Calculations on a defect pair of an O monovacancy and W incorporated on the Hf sublattice (V_O–W_Hf) in ordered Hf₀.₅Zr₀.₅O₂ (Pc, #7) (polar orthorhombic phase, Hf and Zr in alternate (001) planes, charge 0, spin 1, on the O site with 2 Hf and 2 Zr at a mean 2.19 Å, about C1 symmetry, nucleus: W with 6 O at 2.07 to 2.17 Å, part of the defect and with the most spin) with r²SCAN on HSE06 geometries (remark: transition-metal guests' couplings missed their lab check; the orbital term is left out, and may be large; the isotropic part lacks core polarization; in a test radical the isotropic part was over 25% off the all-electron value) yield a dipolar hyperfine constant T(¹⁸³W) (A∥ = A_iso + 2T) of 6.13 MHz.

With PBEsol on HSE06 geometries, we obtain for a defect pair of W incorporated on the Hf sublattice and Lu incorporated on the Hf sublattice (W_Hf–Lu_Hf) in m-HfO₂ (charge 0, spin 1/2, about C1 symmetry, nucleus: W with 7 O at 1.92 to 2.22 Å, part of the defect and with the most spin) (remark: transition-metal guests' couplings missed their lab check; the orbital term is left out, and may be large; the isotropic part lacks core polarization) a dipolar hyperfine constant T(¹⁸³W) (A∥ = A_iso + 2T) of 34.9 MHz.

Calculations on W on Ga's site in wurtzite GaN (P63mc) (charge +1, spin 1, about C3v symmetry, nucleus: W with 4 N at 1.98 to 2.03 Å, part of the defect and with the most spin) with DD-PBE0 on HSE06 geometries (remark: transition-metal guests' couplings missed their lab check; the orbital term is left out, and may be large; the isotropic part lacks core polarization) yield a dipolar hyperfine constant T(¹⁸³W) (A∥ = A_iso + 2T) of 5.21 MHz.